First-principles data

Calculations on electrons in Ba2Sn3O8 in C2/m with r²SCAN + spin-orbit coupling yield a Seebeck coefficient at 900 K (doping 1e+18 per cm³) of -515 μV/K, a Seebeck coefficient at 900 K (doping 1e+19 per cm³) of -319 μV/K and a Seebeck coefficient at 900 K (doping 1e+20 per cm³) of -141 μV/K.
With HSE06 + spin-orbit coupling, we obtain for valence-band holes in HgCd2Te2Se in #36 a Seebeck coefficient at 900 K (doping 1e+18 per cm³) of 500 μV/K, a Seebeck coefficient at 900 K (doping 1e+19 per cm³) of 426 μV/K, a Seebeck coefficient at 900 K (doping 1e+20 per cm³) of 236 μV/K and a Seebeck coefficient at 900 K (doping 1e+21 per cm³) of 82 μV/K.
Calculations on electrons in AuGaSe2 in P42/m with HSE06 + spin-orbit coupling yield a Seebeck coefficient at 900 K (doping 1e+18 per cm³) of -653 μV/K, a Seebeck coefficient at 900 K (doping 1e+19 per cm³) of -455 μV/K, a Seebeck coefficient at 900 K (doping 1e+20 per cm³) of -267 μV/K and a Seebeck coefficient at 900 K (doping 1e+21 per cm³) of -115 μV/K.
With HSE06 + spin-orbit coupling, we obtain for electrons in Ga2SnSe4 in Cccm a Seebeck coefficient at 900 K (doping 1e+18 per cm³) of -698 μV/K, a Seebeck coefficient at 900 K (doping 1e+19 per cm³) of -500 μV/K, a Seebeck coefficient at 900 K (doping 1e+20 per cm³) of -306 μV/K and a Seebeck coefficient at 900 K (doping 1e+21 per cm³) of -132 μV/K.
With r²SCAN + spin-orbit coupling, we obtain for valence-band holes in Ag2CdGeTe2Se2 in #5 (remark: The undoped crystal's own electrons and holes change the coefficient by 10 μV/K or more up to 10¹⁹ per cm³ at 600 K and up to 10²⁰ at 900 K, and the second set's often at heavier doping and lower temperature too. Those values, of which some even have their sign reversed, hang on the gap, and on giving electrons and holes the same relaxation time. r2SCAN usually makes a gap too narrow. HSE06 gives these bands a gap of 0.67 eV) a Seebeck coefficient at 900 K (doping 1e+18 per cm³) of -107 μV/K, a Seebeck coefficient at 900 K (doping 1e+19 per cm³) of 77 μV/K, a Seebeck coefficient at 900 K (doping 1e+20 per cm³) of 289 μV/K and a Seebeck coefficient at 900 K (doping 1e+21 per cm³) of 141 μV/K.
With HSE06 + spin-orbit coupling, we obtain for negative charge carriers (e⁻) in potassium palladium bromide K2PdBr4 in #123 a Seebeck coefficient at 900 K (doping 1e+18 per cm³) of -660 μV/K, a Seebeck coefficient at 900 K (doping 1e+19 per cm³) of -462 μV/K, a Seebeck coefficient at 900 K (doping 1e+20 per cm³) of -268 μV/K and a Seebeck coefficient at 900 K (doping 1e+21 per cm³) of -93 μV/K.
Calculations on electrons in Ag2Ga2SeS3 in C2 with r²SCAN + spin-orbit coupling yield a Seebeck coefficient at 900 K (doping 1e+18 per cm³) of -412 μV/K, a Seebeck coefficient at 900 K (doping 1e+19 per cm³) of -222 μV/K and a Seebeck coefficient at 900 K (doping 1e+20 per cm³) of -81 μV/K.
Calculations on holes in Ca2NCl in R-3m with r²SCAN + spin-orbit coupling (remark: The holes are so heavy that they may hop rather than move in bands, which the calculation assumes) yield a Seebeck coefficient at 900 K (doping 1e+18 per cm³) of 931 μV/K, a Seebeck coefficient at 900 K (doping 1e+19 per cm³) of 732 μV/K, a Seebeck coefficient at 900 K (doping 1e+20 per cm³) of 534 μV/K and a Seebeck coefficient at 900 K (doping 1e+21 per cm³) of 336 μV/K.
Calculations on valence-band holes in LiNbO3-type PbZnO3 in #161 with HSE06 + spin-orbit coupling yield a Seebeck coefficient at 900 K (doping 1e+18 per cm³) of 617 μV/K, a Seebeck coefficient at 900 K (doping 1e+19 per cm³) of 665 μV/K, a Seebeck coefficient at 900 K (doping 1e+20 per cm³) of 469 μV/K and a Seebeck coefficient at 900 K (doping 1e+21 per cm³) of 273 μV/K.
With r²SCAN + spin-orbit coupling, we obtain for holes in Ba3SiO in Pnma (remark: The undoped crystal's own electrons and holes change the coefficient by 10 μV/K or more up to 10¹⁹ per cm³ at 600 K and up to 10²⁰ at 900 K, and the second set's often at heavier doping and lower temperature too. Those values, of which some even have their sign reversed, hang on the gap, and on giving electrons and holes the same relaxation time. r2SCAN usually makes a gap too narrow. HSE06 gives these bands a gap of 0.60 eV) a Seebeck coefficient at 900 K (doping 1e+18 per cm³) of -2 μV/K, a Seebeck coefficient at 900 K (doping 1e+19 per cm³) of 139 μV/K, a Seebeck coefficient at 900 K (doping 1e+20 per cm³) of 315 μV/K and a Seebeck coefficient at 900 K (doping 1e+21 per cm³) of 146 μV/K.
Calculations on holes in SrBi2Ta2O9 in I4/mmm with r²SCAN + spin-orbit coupling yield a Seebeck coefficient at 900 K (doping 1e+18 per cm³) of 837 μV/K, a Seebeck coefficient at 900 K (doping 1e+19 per cm³) of 638 μV/K, a Seebeck coefficient at 900 K (doping 1e+20 per cm³) of 440 μV/K and a Seebeck coefficient at 900 K (doping 1e+21 per cm³) of 239 μV/K.
Calculations on valence-band holes in half-Heusler TiCoSb in #216 with r²SCAN + spin-orbit coupling (remark: The undoped crystal's own electrons and holes change the coefficient by 10 μV/K or more up to 10¹⁸ per cm³ at 900 K, and the second set's often at heavier doping and lower temperature too. Those values hang on the gap, and on giving electrons and holes the same relaxation time. HSE06 gives these bands a gap of 1.40 eV) yield a Seebeck coefficient at 900 K (doping 1e+18 per cm³) of 509 μV/K, a Seebeck coefficient at 900 K (doping 1e+19 per cm³) of 678 μV/K, a Seebeck coefficient at 900 K (doping 1e+20 per cm³) of 488 μV/K and a Seebeck coefficient at 900 K (doping 1e+21 per cm³) of 294 μV/K.
With r²SCAN + spin-orbit coupling, we obtain for holes in Ca4NF5 in Immm a Seebeck coefficient at 900 K (doping 1e+18 per cm³) of 830 μV/K, a Seebeck coefficient at 900 K (doping 1e+19 per cm³) of 632 μV/K, a Seebeck coefficient at 900 K (doping 1e+20 per cm³) of 434 μV/K and a Seebeck coefficient at 900 K (doping 1e+21 per cm³) of 234 μV/K.
With HSE06 + spin-orbit coupling, we obtain for valence-band holes in CsCa(NO2)3 in #146 (remark: The holes are so heavy that they may hop rather than move in bands, which the calculation assumes) a Seebeck coefficient at 900 K (doping 1e+18 per cm³) of 858 μV/K, a Seebeck coefficient at 900 K (doping 1e+19 per cm³) of 660 μV/K, a Seebeck coefficient at 900 K (doping 1e+20 per cm³) of 462 μV/K and a Seebeck coefficient at 900 K (doping 1e+21 per cm³) of 263 μV/K.
With r²SCAN + spin-orbit coupling, we obtain for negative charge carriers (e⁻) in bismuth scandium oxide Bi3ScO6 in #14 a Seebeck coefficient at 900 K (doping 1e+18 per cm³) of -654 μV/K, a Seebeck coefficient at 900 K (doping 1e+19 per cm³) of -457 μV/K, a Seebeck coefficient at 900 K (doping 1e+20 per cm³) of -273 μV/K and a Seebeck coefficient at 900 K (doping 1e+21 per cm³) of -146 μV/K.
Calculations on negative charge carriers (e⁻) in Bi2Te2S in #11 with r²SCAN + spin-orbit coupling (remark: The undoped crystal's own electrons and holes change the coefficient by 10 μV/K or more up to 10¹⁹ per cm³ at 300 K, up to 10²⁰ at 600 K and up to 10²⁰ at 900 K, and the second set's often at heavier doping and lower temperature too. Those values hang on the gap, and on giving electrons and holes the same relaxation time. r2SCAN usually makes a gap too narrow. HSE06 gives these bands a gap of 0.18 eV) yield a Seebeck coefficient at 900 K (doping 1e+18 per cm³) of -149 μV/K, a Seebeck coefficient at 900 K (doping 1e+19 per cm³) of -153 μV/K, a Seebeck coefficient at 900 K (doping 1e+20 per cm³) of -167 μV/K and a Seebeck coefficient at 900 K (doping 1e+21 per cm³) of -71 μV/K.